{"compound": "O segregant at the Al-terminated Mo(110)/α-Al₂O₃(0001) coincidence interface", "system": "one solute per 0.77 nm² of interface, lattice-matched at 11:4 surface cells with a 7.1° twist, mismatch strain of 2.4% and -3.9% taken up by Al₂O₃", "method": "r2SCAN meta-GGA", "remark": "this method missed its lab check; an idealized interface, with no sites tried inside the Al2O3; the cell's two interfaces act on each other across the thin layer", "Rice-Wang change in work of separation per solute atom, solute on the Al₂O₃ fracture surface (negative if embrittling) [eV]": 5.06, "ΔW_sep (solute on the Al₂O₃ fracture surface) [J m⁻²]": 1.05}